Task: estimate the r2SCAN+U result for CoGa3O6 (P21/m).
Answer: average surface energy of the equilibrium crystal shape 0.91 J m⁻², relative area of the most exposed facet family in the Wulff construction 46 %, degree of flatness of the equilibrium particle shape 1.74, particle elongation (Gibbs–Wulff construction) 1.16, degree of sphericity of the equilibrium crystal habit 0.79 and ΔEf (5 nm particle) -1.818 eV atom⁻¹

Task: estimate the r2SCAN+rVV10 result for CsNaSe (P4/nmm).
Answer: magnetization M 0.0 μB/atom

Q: What does r²SCAN give for the (001) surface of Mg3Rh2Pd2Pb (P4/mmm)?
A: The surface energy per unit area is 0.9 J m⁻².

Q: What does RPBE give for the (0 1 0) surface plane of LaCoAl2 (Cmcm) (remark: relaxed again to a volume 8% larger than its try's)?
A: The ΔE_N (RPBE) is -1.25 eV.

Task: estimate the r²SCAN result for Ca2NiPd2 (Immm).
Answer: bulk modulus K 78 GPa

Q: What does r2SCAN+rVV10 give for SbB3S6 (P-1)?
A: The atomic volume is 23 Å3/atom.

Task: estimate the r2SCAN+U result for Fe12SiO4(PO4)7 (P1).
Answer: E_f -2.2 eV atom⁻¹

Task: estimate the r2SCAN+rVV10 result for LiHg32Be6MoSe40 (P-4).
Answer: magnetization M 0.0 μB/atom

Task: estimate the r²SCAN result for Zn2GaPN4 (Pmn21).
Answer: theoretical density 5.62 g cm⁻³ and cohesive energy (E_coh) 4.12 eV atom⁻¹

Task: estimate the r²SCAN result for ScHfO3(OH) (P21/c).
Answer: E_f -3.2 eV atom⁻¹

Task: estimate the r2SCAN+rVV10 result for Hf7Ni8Sn4Sb4 (I-4m2).
Answer: bulk modulus K 133 GPa

Q: What does r2SCAN+rVV10 give for CsZr18Si18Te18 (I4/mmm)?
A: The theoretical density is 5.03 g cm⁻³, the energy above the lowest-energy combination of other phases is 32 meV/atom, the cohesive energy (E_coh) is 5.27 eV atom⁻¹ and the density of states at the Fermi energy is 0.27 per eV per atom.

Q: What does r²SCAN give for Co3SbTe2 (Cmcm)?
A: The magnetization M is 0.7 μB/atom.

Q: What does RPA, on RPBE's structures give for the (001) surface of Ti3Ga2N2 (I4/mmm)?
A: The ΔE_ads of CO at the RPA level is -0.60 eV.

Q: What does r²SCAN give for the (30-31) surface plane of CaNi4Ga6 (P-6m2) (no spin)?
A: The surface energy per unit area is 1.3 J m⁻².

Task: estimate the r²SCAN result for Ba2SrCa2Si2N6 (C2/c).
Answer: atomic volume 17 Å3/atom

Task: estimate the r²SCAN result for Ni3Zr8N8S8 (R-3m).
Answer: maximum local magnetic moment 1.22 μB, magnetisation μ0M 0.12 T, magnitude of the spin polarization at the Fermi level 70 % and energy of the lowest non-ferromagnetic order relative to the ferromagnetic state 12.4 meV per magnetic atom

Q: What does r2SCAN+rVV10 give for K(HNO3)2(NO3) (P1) (no spin)?
A: The theoretical density is 2.00 g cm⁻³ and the cohesive energy (E_coh) is 3.73 eV atom⁻¹.

Q: What does r2SCANh give for TlCuZn14S16 (Cm)?
A: The E_f is -0.9 eV atom⁻¹.

Q: What does r²SCAN give for ScInAl2O6 (R3)?
A: The magnetization M is 0.0 μB/atom.

Task: estimate the r²SCAN result for Ba2AgReO6 (I4/m).
Answer: E_f -2.2 eV atom⁻¹

Q: What does r²SCAN give for W2Pt5Cu2 (I4/mmm)?
A: The magnetization M is 0.0 μB/atom.

Q: What does r²SCAN give for AlTiO3 (R32)?
A: The atomic volume is 10 Å3/atom.

Q: What does HSE06+D3 give for Cd5(SH)2S3BrCl (Cmc21)?
A: The calculated Eg (direct) is 2.88 eV, the calculated band gap with SOC is 2.87 eV, the theoretical density is 4.21 g cm⁻³ and the energy above the lowest-energy combination of other phases is 22 meV/atom.